tetragonal ordered Mg$_{0.5}$Hg$_{0.5}$SiAs$_{2}$(001) [I$\bar{4}$, No. 82], terminated by a half layer of As over HgSi, from the bulk band edges | HSE06 hybrid DFT | VBM depth below vacuum 5.6 eV
bilayer ruthenate Ca$_{3}$Ru$_{2}$O$_{7}$, oxygen diffusion via vacancies, path: the easiest | r2SCAN on a learned potential's paths | diffusion energy barrier 1.30 eV
tetragonal LiSrN(101) [P4$_{2}$/mmc, No. 131], terminated by a half layer of Li over Sr | r2SCAN meta-GGA | calculated E$_{g}$(surface) 0.11 eV
Zn2InF8 [P-1] | r2SCAN+rVV10 | energy above the ground-state hull 111 meV per atom | atomisation energy per atom 3.55 eV atom⁻¹ | mass density 4.76 g/cc